When K2NaGa3Te6 (C2/m) is calculated with r²SCAN, the DOS within ~0.4 eV of E_F is 0.248 states/eV per atom.

We ran LDA on an aluminum dopant on a boron site (AlB) in dicobalt boride (#140) (site fraction 1/8) and found that its DOS within ~0.4 eV of E_F is 1.129 states/eV per atom, its degree of spin polarisation around E_F is -38.83 %, its total spin moment m_s of the cell is 11.96 Bohr magnetons and its maximum local spin moment is 0.852 Bohr magnetons.